Q: What does HSE06 give for boron on a lattice site paired with sulfur on a lattice site (BSi–SSi) in silicon (Si) (charge 0, spin 1/2, about C3v symmetry, nucleus: Si with 4 Si at 2.35 to 2.36 Å, 5.58 Å from the atom with the most spin, mean of 3 alike) (remark: probably depends on the cell's size; the isotropic part lacks core polarization)?
A: The ²⁹Si Fermi contact term is -27.4 MHz and the ²⁹Si anisotropic hyperfine parameter b (with A∥ = a + 2b) is -1.03 MHz.

Q: What does r2SCAN on HSE06 geometries give for boron substituting for carbon paired with oxygen substituting for carbon (BC–OC) in 4H-silicon carbide in P6₃mc (4H polytype, charge 0, spin 1/2, on the hexagonal site of C and the quasi-cubic site of C, about Cs symmetry, nucleus: Si with 4 C at 1.86 to 1.90 Å, 3.09 Å from the atom with the most spin, mean of 2 alike) (remark: the isotropic part lacks core polarization)?
A: The ²⁹Si Fermi contact term is -29.6 MHz and the ²⁹Si anisotropic hyperfine parameter b (with A∥ = a + 2b) is -1.21 MHz.

Q: What does HSE06 give for boron substituting for silicon paired with phosphorus substituting for silicon (BSi–PSi) in α-quartz silica (charge +1, spin 1/2, about C1 symmetry, nucleus: Si with 4 O at 1.59 to 1.67 Å, 1.67 Å from the atom with the most spin) (remark: the isotropic part lacks core polarization)?
A: The ²⁹Si Fermi contact term is 18.4 MHz and the ²⁹Si anisotropic hyperfine parameter b (with A∥ = a + 2b) is -0.66 MHz.